formula  symmetry  case  theory  remark  result
the gas-phase dissociative ionization e⁻ + CrOBr2 → CrOBr⁺ + Br + 2 e⁻  -  -  B2GP-PLYP-D3(BJ)//ωB97X-D3(BJ)  not checked against measurements; spin-contaminated; a ground state's spin is unsure  thermodynamic energy threshold E_thr at 0 K 12.45 eV
ZnTe  -  point defect Fe_{Zn}, using elemental reference phases for the atomic chemical potentials  DFT-HSE06  a hybrid suits this metal reservoir poorly; not checked against measurements  formation energy for EF in the middle of the band gap 0.54 eV; preferred defect charge q with the electron chemical potential at mid-gap 0.00 e; formation energy in the 0 charge state with the Fermi level at the valence band maximum 0.54 eV; formation energy in the -1 charge state with the Fermi level at the valence band maximum 2.32 eV
ZrSi2-type LuGe2  -  (111) single crystal, transport along [10-1], fully diffuse surface scattering (p = 0)  r2SCAN + a Boltzmann size-effect model  not checked against measurements; its bulk resistivity comes from a calculation that missed its lab check  295 K resistivity of a 5 nm-thick film 28.4 micro-ohm cm; 295 K resistivity of a 10 nm-thick film 23.8 micro-ohm cm; 295 K resistivity of a 20 nm-thick film 21.5 micro-ohm cm
fluorine interstitial in the subsurface region of tetragonal MoSi2(112) (Si-terminated)  -  1.2 F nm⁻², minimum-energy subsurface site no deeper than 2.15 Å  rev-vdW-DF2  a host atom moved far off its site  height of the fluorine atom over the uppermost atoms of the pristine surface -2.12 Å; d_min(F–Si) 1.78 Å; d_min(F–Mo) 2.19 Å; Bader charge on F -0.92 e
SiH4 adsorbed on fluorinated wurtzite ZnO(10-10), with 11.9 F per nm²  -  coverage 0.75 per nm², intact  r2SCAN+rVV10  not checked against measurements; the surface is metastable, as it has a lower form  ΔE_ads (negative means binding) -0.37 eV
lanthanum and titanium co-doped monoclinic ZrO2 (P21/c) on 6.25% and 3.12% of cation sites respectively, with 1.56% of O sites vacant for charge compensation  -  fully relaxed, single Zr29La2TiO63 SQS  DFT (LDA)  not checked against measurements  one third of the trace of the optical dielectric tensor 5.29
a-InGaZnO4 at a low density of 4.75 g/cm³  -  In atom (bonded to 6 O; to 5 O without the defect; 3.37 Å from the defect) at interstitial H (charge -1; as a hydroxyl; nearest metals Ga at 2.4 Å, Ga at 2.5 Å, Zn at 2.5 Å, Zn at 3.2 Å and In at 3.4 Å)  LAK on r2SCAN geometries  such values missed their lab check, which had only other elements; a learned potential made the glass; metals trap two of the electrons, and in HSE06 such forms are almost never as stable as charge +1; includes a lasting rearrangement of the glass  ¹¹⁵In quadrupolar coupling constant C_Q 270 MHz
hexagonal wurtzite Al0.67Sc0.33N having Mg on 6.25% of its cation sites and compensating vacancies on 2.08% of its N sites  -  fully relaxed, single Al29Sc16Mg3N47 SQS  DFT-PBEsol  not checked against measurements  a-axis lattice parameter 3.297 Å; c-axis lattice parameter 4.954 Å
adsorbate-free Rh (111) facet  -  surface Rh atom (bonded to 9 Rh, and to 2 C of the adsorbate; 0.2 Å above the adsorbate-free surface's top heavy atom; one of 2 alike) beside intact adsorbed thiophene, adsorbed at a surface density of 1.01 × 10¹⁴ per cm²  r2SCAN on r2SCAN+rVV10 geometries  at best metastable, as a reacted form is lower  initial-state Bader charge of Rh (no core hole) 0.07 e; final-state partial charge on Rh from Bader analysis, including the charge of the core hole -0.05 e
otherwise hydrogen-covered germanium (001)-(2×1) surface  -  reaction SiH3Cl(g) → SiH2Cl* + H* (dissociative adsorption) at the two atoms of one dimer (bare Ge and bare Ge), 2.56 nm² supercell  HSE06-D3(BJ)//r2SCAN+rVV10 with a ωB97M-V cluster correction  r2SCAN+rVV10 missed its lab check on barriers  activation barrier relative to the adsorbed state 0.68 eV; transition-state energy relative to the separated reactants 0.16 eV; reverse activation energy 2.00 eV; energetic span of the reaction path (largest rise from any state to a later one) 0.68 eV
amorphous indium zinc oxide (1:2 In:Zn) with one O replaced by F  -  site: O, original bond lengths: O–Zn 1.95 and 2.03 Å, O–In 2.12 and 2.51 Å  DFT-r2SCAN  a learned potential made the glass; not checked against measurements; one site in one model  O vacancy filling energy relative to ½F2 (q = 0 empty, q = +1 filled, EF at the CBM, negative if exothermic) -4.99 eV; O vacancy filling energy relative to ½F2 (q = +2 empty, q = +1 filled, EF at the CBM, negative if exothermic) -4.16 eV
CCC adsorbed on Ru(0001)  -  -  rev-vdW-DF2  -  total net Bader charge summed over the adsorbate atoms -1.07 e; Δφ on adsorption at 1.02 nm² per adsorbate 0.06 eV; harmonic ν_max of the adsorbate 1403 cm⁻¹
added In atom in a-Si:H (H content 10 at.%)  -  EF at midgap  r2SCAN+rVV10 on r2SCAN geometries  not checked against measurements; a learned potential made the glass; the cell was lower at charge 0, which isn't counted  most stable charge state 1 e
the gas-phase dissociative electron attachment e⁻ + Ba(OH) → Ba + OH⁻  -  -  B2GP-PLYP-D3(BJ)//ωB97X-D3(BJ)  not checked against measurements  thermodynamic energy threshold E_thr at 0 K 2.72 eV
polar o-HfO2 with 6.25% of the cations replaced by In and 1.56% of the O sites left vacant as compensation  -  film orientation (111), 0% biaxial strain, Hf30In2O63 simulation cell, one quasi-random structure  DFT-PBEsol  not checked against measurements  one third of the trace of the static dielectric tensor at fixed strain 22.0; clamped out-of-plane dielectric constant of the film (static) 21.8; one third of the trace of the optical dielectric tensor 5.10; clamped static relative permittivity along a (long axis) 19.6; ε22^S (static) 23.8; clamped static relative permittivity along the polar axis c 22.6
organosilicate glass (SiCOH) with CH2 as a quarter of its bridges (modelled as Si32C16O48H32)  -  one Ar atom, at one cell's lowest site, centred 2.8 Å from the nearest atom of the undisturbed glass, closest contact Ar to H 2.83 Å, at rest  r2SCAN+rVV10  the glass is a bond-switching model  harmonic wavenumber ν̃ of the highest-frequency guest mode in a rigid glass matrix 40 cm⁻¹; harmonic wavenumber ν̃ of the 2nd highest guest mode in a rigid glass matrix 20 cm⁻¹
cubic Si  Fd-3m  interstitial hydrogen atom at an extrinsic-type stacking fault lying in the (111) plane, charge state +1  r2SCAN (VASP)  -  q_Bader(H) at the lowest-energy site in or beside the fault -0.7 e; minimum H–Si separation for the most stable site at or adjacent to the fault 1.591 Å; Q_Bader(H), far from the fault -0.7 e; shortest H–Si bond length far from the fault 1.585 Å
an isolated pair of neutral Ge and Tc atoms  -  lowest electronic state found, head-on collision, by centre-of-mass energy  scalar-relativistic ωB97M-V  not checked against measurements  turning-point distance for a collision energy of 1 eV 1.780 Å; turning-point distance for a collision energy of 3 eV 1.705 Å; turning-point distance for a collision energy of 10 eV 1.556 Å; turning-point distance for a collision energy of 30 eV 1.354 Å; turning-point distance for a collision energy of 100 eV 1.091 Å; turning-point distance for a collision energy of 300 eV 0.849 Å
In adatom on free-standing DV-graphene  -  -  HSE06+rVV10 on r2SCAN+rVV10 geometries  the same calculation in r2SCAN+rVV10 missed its lab check  E_sheet + E_free atom − E_sheet+atom at the most stable site 2.49 eV; energy of the transition state for crossing the sheet, with the free atom as zero -1.22 eV; most favourable site energy, adatom on the perfect sheet taken as zero -1.55 eV; energy of the penetration transition state referenced to the adatom on the pristine sheet -0.28 eV
the reaction CH3CC* + O* → CH2CC* + OH* on Mo(321)  -  -  rev-vdW-DF2  this method missed its lab check  activation energy relative to the separately adsorbed reactants 1.41 eV
gaseous RhCp(CO)(SMe2)  -  -  PBE0-D3(BJ)  -  shortest Rh-C bond length (center to ligand) 1.810 Å; max. Rh-C bond length (central atom to ligand) 2.291 Å; Rh-S bond length (central atom to ligand) 2.266 Å; IAO partial charge of the central Rh atom 0.38 e; Bader charge of the central Rh atom 0.35 e
the reaction CH2CH2CCCHCHC* → CHCH2CCCHCHC* + H* on Ir(211)  -  -  harmonic transition-state theory on r2SCAN+rVV10//rev-vdW-DF2  the same calculation in rev-vdW-DF2 missed its lab check on barriers  log10 k_fwd (s⁻¹) at 200 °C 11.0; log10 k_fwd (s⁻¹) at 300 °C 11.4; log10 k_fwd (s⁻¹) at 400 °C 11.7; log10 of the reverse rate constant in s⁻¹ at 300 °C, per site at unit coverages 6.8
Co(0001) with adsorbed CH3CHCH  -  -  optB88-vdW//rev-vdW-DF2  the same calculation in rev-vdW-DF2 missed its lab check  formation energy relative to CH4(g) and H2(g) 2.27 eV
the aqueous cleavage of the Si-O bond of SiF3-OSi(OH)3 (a cluster model of SiO2) by water (helped by H2PO4⁻)  -  3 further explicit waters, etchant at 1 mol/L, associative path  ωB97M-V/C-PCM//B3LYP-D4  this method missed its lab check; a lower path may exist  ΔG‡(25 °C, largest rise from reactants or any earlier minimum) 56.2 kJ/mol; log10 of the reaction rate per bond in 1/s from the Eyring equation at 25 °C with 1 M etchant 3.0
H interstitial in amorphous In-Ga-O (In:Ga = 1:2)  -  charge +1, hydroxyl O bonded to In at 2.13, 2.19 and 2.30 Å, next O at 1.61 Å from H  DFT-r2SCAN  a learned potential made the glass; this method's wavenumbers just missed their lab check  harmonic wavenumber of the O–H stretching mode 3003 cm⁻¹; oxygen–hydrogen bond length 1.000 Å; Bader charge of H 0.62 e
CH3C(CH3)N(ads) → CH3C(CH2)N(ads) + H(ads) on NiAl(110) with mixed Al/Ni termination  -  -  RPBE//rev-vdW-DF2  not checked against measurements  reaction energy for separately adsorbed reactants and products 0.52 eV
bare (111) face of copper  -  reaction RuCpEt(CO)2 → C9H9O2Ru* + H* (by C-H scission; RuCpEt(CO)2 = dicarbonyl(cyclopentadienyl)(ethyl)ruthenium), surface cell area 0.88 nm²  RPBE//r2SCAN+rVV10  r2SCAN+rVV10 missed its lab check on barriers; a lower path may exist  activation energy from the adsorbed state 2.35 eV; transition-state energy relative to the separated reactants 2.81 eV
amorphous SiO2 with 4.1 OH groups/nm²  -  C atom (in a molecule with no bond to the surface; bonded to 2 H, N and C; one of 3 alike) of intact adsorbed NEt3, adsorbed at a surface density of 0.69 × 10¹⁴ per cm²  HSE06 ΔSCF on r2SCAN+rVV10 geometries  its lab check passed, but had no case like this; one small patch, and a learned potential made the glass; the surface is metastable, as it has a lower form; at best metastable, as a reacted form is lower  C 1s binding energy (referenced to the vacuum level of the adsorbate-free surface, calibrated to one measured line) 291.32 eV
interstitial O in amorphous In-Ga-Zn-O with an In:Ga:Zn atomic ratio of 2:1:1  -  at a site where it rests at charge 0 as a peroxide ion, with O bonded to Ga at 1.87 Å, In at 2.22 Å, and O bonded to Zn at 2.12 Å, In at 2.13 Å, In at 2.50 Å  DFT-HSE06  a learned potential made the glass; not checked against measurements, and a related check on crystals missed; the RPA puts such levels lower in energy; one site in one model; includes a lasting rearrangement of the glass  transition level ε(0/2-) measured down from the CBM 1.00 eV
dissociative electron capture by gaseous RuCl3 to give RuCl2 + Cl⁻  -  -  B2GP-PLYP-D3(BJ)//ωB97X-D3(BJ)  not checked against measurements  thermodynamic energy threshold E_thr at 0 K -1.09 eV
gamma''-NbNi3  I4/mmm  r2SCAN lattice parameters and atomic positions  DFT-HSE06  -  average Fermi velocity 6.47 ×10⁵ m/s
one hydrogen atom introduced into the amorphous Ir45Ta55 structure  -  single cell, lowest-energy site, Ta neighbors at 1.95, 1.95 and 1.98 Å  DFT-r2SCAN  a learned potential made the glass  vibrational frequency ν_min of H (lowest of 3 modes, fixed host) 995 cm⁻¹; frequency of the second-lowest of the three hydrogen vibrational modes with the host held fixed 1182 cm⁻¹; H vib. freq. (highest of 3, fixed host) 1357 cm⁻¹